r²SCAN run on Ag2Pt3Zn (space group P4/mmm, No. 123) finished: density of states within about 0.2 eV of the Fermi level = 0.368 states/eV per atom
HSE12s run on ZrPtNi4 (space group F-43m, No. 216), at 2.5 GPa finished: density of states within about 0.2 eV of the Fermi level = 0.557 states/eV per atom
BLYP run on SnSi3Ge4 (space group R3m) finished: density of states within about 0.2 eV of the Fermi level = 0.052 states/eV per atom
GAM run on SiTe2F5 (space group C2/m, No. 12) finished: density of states within about 0.2 eV of the Fermi level = 0.218 states/eV per atom
vdW-DF3-opt1 run on CaAuZn2Sn (space group I4mm, No. 107) finished: density of states within about 0.2 eV of the Fermi level = 0.422 states/eV per atom
r2SCAN+SOC run on TaPd2Ni (space group P4/mmm, No. 123), -2.4% biaxial strain in the (001) plane finished: density of states within about 0.2 eV of the Fermi level = 1.209 states/eV per atom, largest spin moment on one atom = 0.275 μB, largest orbital moment on one atom, in size = 0.077 μB
rev-vdW-DF2 run on ordered RuNiGe0.5Si0.5 (space group P4mm, No. 99), on the lattice of Pt2Ni2GeSi finished: density of states within about 0.2 eV of the Fermi level = 1.193 states/eV per atom, spin polarisation near the Fermi level = -20.16 %, largest spin moment on one atom = 0.706 μB
HISS run on TiP (space group Fm-3m, No. 225) finished: density of states within about 0.2 eV of the Fermi level = 0.474 states/eV per atom, mean Fermi velocity = 7.206 10⁵ m/s
r²SCAN run on ScSi (space group Pnma, No. 62), on the lattice of TiSi finished: density of states within about 0.2 eV of the Fermi level = 0.493 states/eV per atom
AM05 run on Nb2PtAl3 (space group Cmmm, No. 65) finished: density of states within about 0.2 eV of the Fermi level = 0.346 states/eV per atom
r²SCAN run on Ni8Sn (space group I4/mmm), +3% biaxial strain in the (001) plane, other dimensions held finished: density of states within about 0.2 eV of the Fermi level = 1.159 states/eV per atom, spin polarisation near the Fermi level = -66.98 %, largest spin moment on one atom = 0.687 μB, energy relative to the unstrained cell = 25.60 meV/atom, mean in-plane stress, positive in tension = 10.91 GPa
DFT-LDA run on HfZn2Ge (space group P4/mmm, No. 123) finished: density of states within about 0.2 eV of the Fermi level = 0.333 states/eV per atom, mean Fermi velocity = 7.578 10⁵ m/s
r²SCAN run on D022 VNi3 finished: density of states within about 0.2 eV of the Fermi level = 0.616 states/eV per atom, mean Fermi velocity = 2.907 10⁵ m/s
AM05 run on TaNb2Cr2Mo (space group Cmmm, No. 65), -2.4% biaxial strain in the (010) plane finished: density of states within about 0.2 eV of the Fermi level = 0.776 states/eV per atom
vdW-DF3-opt1 run on SrIrGe2 (space group R-3m, No. 166) finished: density of states within about 0.2 eV of the Fermi level = 0.573 states/eV per atom, mean Fermi velocity = 4.243 10⁵ m/s
r²SCAN run on ZrNiCu4 (space group F-43m, No. 216) finished: density of states within about 0.2 eV of the Fermi level = 0.409 states/eV per atom, resistivity times mean free path, ρλ (mean over directions) = 29.76 10⁻¹⁶ Ω m²